Q: What does PBEsol give for Mg diffusing interstitially in zincblende InP (space group No. 216) (path: the lowest for long-range travel, charge +2) (remark: the same calculation in r2SCAN missed its lab check)?
A: The lowest principal value of the elastic dipole difference, saddle point minus orientation-averaged ground state (positive = expansive) is -1.3 eV, the intermediate principal value of the saddle-point elastic dipole tensor relative to the orientation-averaged ground state (positive = expansive) is 2.0 eV and the largest principal value of the saddle-point elastic dipole tensor relative to the orientationally averaged ground-state dipole tensor (positive for lattice expansion) is 2.0 eV.

Task: estimate the PBEsol result for vanadium diffusing interstitially in HfO<sub>2</sub> (space group No. 29) (path: the lowest for long-range travel along one line, charge +2) (remark: depends on the cell's size; the supercell may bias an open shell's anisotropy; not checked against measurements).
Answer: lowest principal value of the elastic dipole difference, saddle point minus orientation-averaged ground state (positive = expansive) -16.0 eV, intermediate principal value of the saddle-point elastic dipole tensor relative to the orientation-averaged ground state (positive = expansive) -8.4 eV and largest principal value of the saddle-point elastic dipole tensor relative to the orientationally averaged ground-state dipole tensor (positive for lattice expansion) 12.1 eV

Task: estimate the DD-r2SCAN result for Si-vacancy-assisted migration of Si-site Ge in c-Si (path: the lowest for long-range travel, charge 0) (remark: a rival form or path lies close; the same calculation in r2SCAN missed its lab check).
Answer: lowest principal value of the elastic dipole difference, saddle point minus orientation-averaged ground state (positive = expansive) -14.6 eV, intermediate principal value of the saddle-point elastic dipole tensor relative to the orientation-averaged ground state (positive = expansive) 3.3 eV and largest principal value of the saddle-point elastic dipole tensor relative to the orientationally averaged ground-state dipole tensor (positive for lattice expansion) 3.5 eV

Q: What does HSE06 give for Sn diffusing interstitially in sinoite (Si<sub>2</sub>N<sub>2</sub>O) (path: the lowest for long-range travel along one line, charge 0) (remark: not checked against measurements)?
A: The lowest principal value of the elastic dipole difference, saddle point minus orientation-averaged ground state (positive = expansive) is 0.2 eV, the intermediate principal value of the saddle-point elastic dipole tensor relative to the orientation-averaged ground state (positive = expansive) is 5.5 eV and the largest principal value of the saddle-point elastic dipole tensor relative to the orientationally averaged ground-state dipole tensor (positive for lattice expansion) is 15.5 eV.